First-principles data

PtCr₂O₈ in C2/m, holes
functional: r²SCAN with spin–orbit coupling
remark: The undoped crystal's own electrons and holes change the coefficient by 10 μV/K or more up to 10¹⁹ per cm³ at 900 K, and the second set's often at heavier doping and lower temperature too. Those values, of which some even have their sign reversed, hang on the gap, and on giving electrons and holes the same relaxation time. r2SCAN usually makes a gap too narrow. HSE06 gives these bands a gap of 2.12 eV
absolute Seebeck coefficient S(T = 300 K) at doping level N = 1e+18 cm⁻³: 702 uV/K
absolute Seebeck coefficient S(T = 300 K) at doping level N = 1e+19 cm⁻³: 504 uV/K
absolute Seebeck coefficient S(T = 300 K) at doping level N = 1e+20 cm⁻³: 306 uV/K
absolute Seebeck coefficient S(T = 300 K) at doping level N = 1e+21 cm⁻³: 114 uV/K

Bi₂Cu₂O₂TeSe in P4mm, holes
functional: r²SCAN with spin–orbit coupling
remark: The undoped crystal's own electrons and holes change the coefficient by 10 μV/K or more up to 10²⁰ per cm³ at 300 K, up to 10²⁰ at 600 K and up to 10²¹ at 900 K, and the second set's often at heavier doping and lower temperature too. Those values, of which some even have their sign reversed, hang on the gap, and on giving electrons and holes the same relaxation time. r2SCAN usually makes a gap too narrow. HSE06 gives these bands a gap of 0.25 eV
absolute Seebeck coefficient S(T = 300 K) at doping level N = 1e+18 cm⁻³: 24 uV/K
absolute Seebeck coefficient S(T = 300 K) at doping level N = 1e+19 cm⁻³: 66 uV/K
absolute Seebeck coefficient S(T = 300 K) at doping level N = 1e+20 cm⁻³: 206 uV/K
absolute Seebeck coefficient S(T = 300 K) at doping level N = 1e+21 cm⁻³: 72 uV/K

La2ZrS5 in Pnma, electrons
functional: r²SCAN with spin–orbit coupling
absolute Seebeck coefficient S(T = 300 K) at doping level N = 1e+18 cm⁻³: -470 uV/K
absolute Seebeck coefficient S(T = 300 K) at doping level N = 1e+19 cm⁻³: -276 uV/K
absolute Seebeck coefficient S(T = 300 K) at doping level N = 1e+20 cm⁻³: -110 uV/K
absolute Seebeck coefficient S(T = 300 K) at doping level N = 1e+21 cm⁻³: -28 uV/K

La₂HfO₅ in C2/c, n-type carriers
functional: r²SCAN with spin–orbit coupling
absolute Seebeck coefficient S(T = 300 K) at doping level N = 1e+18 cm⁻³: -482 uV/K
absolute Seebeck coefficient S(T = 300 K) at doping level N = 1e+19 cm⁻³: -287 uV/K
absolute Seebeck coefficient S(T = 300 K) at doping level N = 1e+20 cm⁻³: -116 uV/K
absolute Seebeck coefficient S(T = 300 K) at doping level N = 1e+21 cm⁻³: -24 uV/K

HfRhBi in F4̄3m, n-type carriers
functional: r²SCAN with spin–orbit coupling
remark: The undoped crystal's own electrons and holes change the coefficient by 10 μV/K or more up to 10¹⁸ per cm³ at 600 K and up to 10¹⁹ at 900 K, and the second set's often at heavier doping and lower temperature too. Those values hang on the gap, and on giving electrons and holes the same relaxation time. HSE06 gives these bands a gap of 0.76 eV
absolute Seebeck coefficient S(T = 300 K) at doping level N = 1e+18 cm⁻³: -297 uV/K
absolute Seebeck coefficient S(T = 300 K) at doping level N = 1e+19 cm⁻³: -131 uV/K
absolute Seebeck coefficient S(T = 300 K) at doping level N = 1e+20 cm⁻³: -50 uV/K

TlLuS2 in R-3m, holes
functional: r²SCAN with spin–orbit coupling
absolute Seebeck coefficient S(T = 300 K) at doping level N = 1e+18 cm⁻³: 384 uV/K
absolute Seebeck coefficient S(T = 300 K) at doping level N = 1e+19 cm⁻³: 195 uV/K
absolute Seebeck coefficient S(T = 300 K) at doping level N = 1e+20 cm⁻³: 61 uV/K

ZnAlAsSe in R3m, holes
functional: r²SCAN with spin–orbit coupling
absolute Seebeck coefficient S(T = 300 K) at doping level N = 1e+18 cm⁻³: 436 uV/K
absolute Seebeck coefficient S(T = 300 K) at doping level N = 1e+19 cm⁻³: 253 uV/K
absolute Seebeck coefficient S(T = 300 K) at doping level N = 1e+20 cm⁻³: 124 uV/K
absolute Seebeck coefficient S(T = 300 K) at doping level N = 1e+21 cm⁻³: 48 uV/K

CsSmS₂ in P6₃/mmc, holes
functional: HSE
absolute Seebeck coefficient S(T = 300 K) at doping level N = 1e+18 cm⁻³: 630 uV/K
absolute Seebeck coefficient S(T = 300 K) at doping level N = 1e+19 cm⁻³: 432 uV/K
absolute Seebeck coefficient S(T = 300 K) at doping level N = 1e+20 cm⁻³: 236 uV/K
absolute Seebeck coefficient S(T = 300 K) at doping level N = 1e+21 cm⁻³: 73 uV/K

ferrielectric CIPS, n-type carriers
functional: r²SCAN with spin–orbit coupling
absolute Seebeck coefficient S(T = 300 K) at doping level N = 1e+18 cm⁻³: -371 uV/K
absolute Seebeck coefficient S(T = 300 K) at doping level N = 1e+19 cm⁻³: -185 uV/K
absolute Seebeck coefficient S(T = 300 K) at doping level N = 1e+20 cm⁻³: -58 uV/K
absolute Seebeck coefficient S(T = 300 K) at doping level N = 1e+21 cm⁻³: -38 uV/K

ordered ZnSe₀.₅S₀.₅ in P3m1, n-type carriers
functional: HSE06 with spin–orbit coupling
absolute Seebeck coefficient S(T = 300 K) at doping level N = 1e+18 cm⁻³: -274 uV/K
absolute Seebeck coefficient S(T = 300 K) at doping level N = 1e+19 cm⁻³: -107 uV/K
absolute Seebeck coefficient S(T = 300 K) at doping level N = 1e+20 cm⁻³: -28 uV/K

BaIn₂O₄ in P2₁/m, n-type carriers
functional: r²SCAN with spin–orbit coupling
absolute Seebeck coefficient S(T = 300 K) at doping level N = 1e+18 cm⁻³: -356 uV/K
absolute Seebeck coefficient S(T = 300 K) at doping level N = 1e+19 cm⁻³: -170 uV/K
absolute Seebeck coefficient S(T = 300 K) at doping level N = 1e+20 cm⁻³: -49 uV/K

K₄ZnP₂ in R3̄m, holes
functional: r²SCAN with spin–orbit coupling
remark: The undoped crystal's own electrons and holes change the coefficient by 10 μV/K or more up to 10¹⁸ per cm³ at 900 K, and the second set's often at heavier doping and lower temperature too. Those values hang on the gap, and on giving electrons and holes the same relaxation time. r2SCAN usually makes a gap too narrow. HSE06 gives these bands a gap of 1.69 eV
absolute Seebeck coefficient S(T = 300 K) at doping level N = 1e+18 cm⁻³: 762 uV/K
absolute Seebeck coefficient S(T = 300 K) at doping level N = 1e+19 cm⁻³: 563 uV/K
absolute Seebeck coefficient S(T = 300 K) at doping level N = 1e+20 cm⁻³: 365 uV/K
absolute Seebeck coefficient S(T = 300 K) at doping level N = 1e+21 cm⁻³: 166 uV/K